Computed values

A neutral nitrogen vacancy defect (next to 6 Ti) in Ti2SnCN2 (space group P3m1) (24-atom cell, μ_i = μ_i(pure element)) was studied in PW91 (remark: doubtful: it includes the strain energy of another functional's geometry), where its defect formation enthalpy ΔH_f equals 4.1 eV.
Within rev-vdW-DF2, a 2D form of PbGeCTe (space group R3m) (N = 3 layers) is found to have a cleavage energy E_cl of 0.5 J/m².
Within r2SCAN, antimony at the germanium position in Co3PdGeSi3 (space group R3) (substitution level 1/4) is found to have an average DOS within approximately ±0.4 eV of the Fermi level of 0.389 states/eV per atom.
Within rev-vdW-DF2, a 2D form of WS3 (tungsten sulfide) (space group P4/ncc) (1-layer) is found to have a formation enthalpy of -0.3 eV/atom.
Within HSE06@PBE, a slab cut parallel to the (001) plane of MgO (magnesium oxide) (roughly 8 angstroms thick) is found to have a calculated band gap E_g of 5.1 eV.
Within r2SCAN, the (010) surface of strontianite (SrCO3) (space group Pnma) (10.3 Å thick layer) is found to have an EA of 1.8 eV.
Within PBEsol, Ge substituting for Al in Sc4InAl2GaN8 (space group P2/m) (1 in 4) is found to have a lattice parameter along the a axis of 5.408 Å, a b-axis lattice constant of 3.094 Å, a c of 10.30 Å, a mean distance between the dopant and its 6 nearest neighbours of 2.149 Å and a relative change in volume per atom of 1.249 %.
Within PBEsol, alpha-PbO (space group P4/nmm) (remark: doubtful: it includes the strain energy of another functional's geometry) is found to have a formation enthalpy of -1.1 eV/atom. Measurements on PbO (P4/nmm) find a formation enthalpy of -1.137 eV/atom (red tetragonal, 298 K).
Within rVV10, WSeTe (space group P63mc) is found to have a lattice parameter along the a axis of 3.473 Å, a c of 13.69 Å, a D_calc of 9.069 g/cm³, a nearest-neighbor distance averaged over all atoms of 2.646 Å and a mean layer spacing of 6.846 Å.
A neutral Br vacancy in Cs3RbBr2I2 (space group R-3m) (32-atom cell, from the pure elements) was studied in LDA, where its defect formation enthalpy ΔH_f equals 5.2 eV.
Within r²SCAN+rVV10, a neutral silicon vacancy defect in rutile-type SiO2 (simulation box of 24 atoms) (remark: doubtful: the moment doesn't fit the electron count, so bands are partly filled on this k-mesh) is found to have a M_tot per cell of 3.814 μ_B and a highest spin moment of any atom of 0.512 μ_B.
Hydrogen at the oxygen position (next to 2 Zr) in ordered La2Hf0.5Zr1.5O7 (space group R-3m) (substitution level 1/28) was studied in HSEsol, where its calculated maximum bandgap in the neighbourhood of the Fermi energy equals 3.751 eV, its calculated energy gap between occupied and unoccupied states equals 1.308 eV, its M_tot per cell equals 1 μ_B and its highest spin moment of any atom equals 0.087 μ_B.
Within LDA, the (110) surface of CSi4 (space group C2/m) (4.8 Å thick layer) is found to have a work function Φ of 4.8 eV.
Within rev-vdW-DF2, a (10-10) film of ZrGe (about 10 Å thick, with Al for the outermost Ge) is found to have a work function Φ of 4.3 eV.
Within PBE, the (111) surface of Cu (space group Fm-3m) (10.3 Å film) is found to have an average DOS within approximately ±0.2 eV of the Fermi level of 0.323 states/eV per atom.
The (110) surface of zinc-blende GaN (space group F-43m) (4.8 Å film) was studied in PBEsol, where its ionization energy equals 5.5 eV. When GaN (P63mc) is measured, the ionisation energy is 7.5 eV (p-type; sum of electron affinity and band gap).
ordered SnS1.75Se0.25 (space group R3m) was studied in HSE06@PBE, where its calculated maximum bandgap in the neighbourhood of the Fermi energy equals 1.640 eV and its calculated energy gap between occupied and unoccupied states equals 1.640 eV.
Within r2SCAN, a neutral Nb-on-Ta antisite (site 3 of 3) in Ta5NbN3 (space group Cm) (27-atom cell) is found to have an average outward relaxation of the first-neighbor shell around the defect of 0.013 Å and a maximum host-atom displacement of 0.015 Å.
Within PET-OMat-S (machine-learned potential), the (10-10) surface of SrAs (strontium arsenide) (space group P-62m) (7.1 Å thick layer) is found to have an E_surf of 0.7 J/m².
A neutral sulfur vacancy defect (site 1 of 4) in ordered CdS0.8Se0.2 (space group R3m) (simulation box of 30 atoms) was studied in PBE, where its average outward relaxation of the first-neighbor shell around the defect equals -0.244 Å and its maximum host-atom displacement equals 0.584 Å.
Within HSE06@PBE, tin at the germanium position (site 2 of 2) in ordered Ge0.2Si0.8 (space group Cm) (substitution level 1/6) is found to have a calculated maximum bandgap in the neighbourhood of the Fermi energy of 1.017 eV and a calculated energy gap between occupied and unoccupied states of 1.017 eV. When Ge0.2Si0.8 (alloy, amorphous) is measured, the optical gap is 1.62 eV (film, hydrogenated (a-Si1-xGex:H), glow discharge).
A slab cut parallel to the (001) plane of NiCu intermetallic (approx. thickness: 8 Å, orientation: {311} (parent cubic basis), substitution: Fe for outermost Cu) was studied in LDA, where its work function Φ equals 4.6 eV.
Na5CuSb2 (sodium copper antimonide) (space group R-3m) was studied in PBE+D3(BJ), where its cell volume per atom equals 25 Å3/atom.
Within PBE, the (110) surface of CuAu-type NiPt (11.5 Å thick layer) is found to have an average DOS within approximately ±0.2 eV of the Fermi level of 1.529 states/eV per atom, a spin polarisation in the vicinity of the Fermi level of -57.47 % and a highest spin moment of any atom of 0.779 μ_B.
ordered Mg0.75Zn0.25Sn0.5Si0.5N2 (space group C2) was studied in vdW-DF2 (remark: doubtful: it includes the strain energy of another functional's geometry), where its ΔH_mix relative to Mg2SnSiN4 (I-4) and Zn2SnSiN4 (I-4) equals -2.802 meV per atom.
Within PBE, aluminum at the iron position (3-fold site) in ScBiFe2O6 (scandium bismuth iron oxide) (space group R3) (substitution level 1/8) is found to have a M_tot per cell of 5 μ_B and a highest spin moment of any atom of 3.779 μ_B.
A neutral Si-on-Ge antisite (next to 2 Ge, 3 Si and 5 W) in WGeSi (space group Amm2) (24-atom cell) was studied in PBEsol, where its average DOS within approximately ±0.4 eV of the Fermi level equals 0.200 states/eV per atom.
The (110) surface of MnFe2Co intermetallic (space group P4mm) (3.9 Å thick layer) was studied in LDA, where its work function Φ equals 4.2 eV.
MnFeCoNi intermetallic (space group Pmm2) was studied in MEAM (force field), where its cell volume per atom equals 11 Å3/atom.
Al4Sb3N (space group P-43m) was studied in PBE, where its formation enthalpy equals -0.1 eV/atom.
Arsenic at the germanium position (site 4 of 4) in ordered Ge0.8Si0.2 (space group C2/m) (substitution level 1/24) was studied in GFN1-xTB (tight binding), where its calculated maximum bandgap in the neighbourhood of the Fermi energy equals 0.236 eV and its calculated energy gap between occupied and unoccupied states equals 0.000 eV. Experimentally, undoped Ge0.8Si0.2 (alloy, Fd-3m) has a band gap of 0.86 eV (single crystal).
Within PBE, the (010) surface of ordered Mg0.5Zn0.5S0.25Te0.75 (space group Cm) (8.5 Å thick layer) is found to have an ionization energy of 5.6 eV.